| Crystal | Space group | Functional | Remark | Result |
|---|---|---|---|---|
| monoclinic Zn$_{16}$Si$_{16}$Sb$_{31}$As(31-1) | No. 5 | r2SCAN | may be polar | surface energy per unit area 0.7 J/m² |
| hexagonal Cu$_3$PdLi$_3$ | No. 176 | the RPA on formation and cohesion (on r2SCAN's orbitals) | - | formation energy in the random phase approximation -0.14 eV/atom; RPA cohesive energy 2.66 eV/atom |
| Hf2AlC MAX phase | P63/mmc | PBEsol | - | E$_f$ -0.7 eV/atom |
| tetragonal Co$_5$TiSc$_4$ | No. 123 | r2SCAN+rVV10 | - | net magnetic moment μ 0.2 μB per atom |